DFT results

aqueous cleavage of the Si-O bond of Si(OSi(OH)3)F2-OSi(OH)3 (a cluster model of SiO2) by F⁻, 3 additional explicit H₂O, etchant at 1 mol L⁻¹, associative reaction path | ωB97M-V/SMD//B3LYP-D4 (remark: this method missed its lab check) | reactant complex (RC) electronic energy relative to infinitely separated reactants -87.5 kJ mol⁻¹ | ΔE_elec of TS1 (Si-F formation) vs. separated reactants -79.3 kJ mol⁻¹ | ΔE_elec of the first intermediate (adduct) vs. separated reactants -104.3 kJ mol⁻¹ | relative electronic energy of TS2 (Si–O bond forming, separated reactants = 0) -78.0 kJ mol⁻¹ | electronic energy ΔE of intermediate 2 (adduct) referenced to the free reactants -89.2 kJ mol⁻¹ | third transition-state electronic energy for 2 hydrogen transfers, referenced to infinitely separated reactants -50.3 kJ mol⁻¹
the aqueous cleavage of the Si-C bond of SiF3-CH3 (a cluster model of a low-k organosilicate) by OH⁻, no further explicit waters, etchant at 1 mol/L, associative path | ωB97M-V/SMD//B3LYP-D4 (remark: this method missed its lab check; with so few waters the separated reactants lie too high, so the etchant seems too reactive) | reactant complex (RC) electronic energy relative to infinitely separated reactants -5.4 kJ mol⁻¹ | ΔE_elec of TS1 (Si-O formation) vs. separated reactants -3.9 kJ mol⁻¹ | E_el(adduct intermediate) − E_el(separated reactants) -142.5 kJ mol⁻¹ | electronic energy of TS2 (Si-C bond cleavage and H transfer) relative to the separated reactants 24.3 kJ mol⁻¹ | relative electronic energy of the product complex (separated reactants set to zero) -187.5 kJ mol⁻¹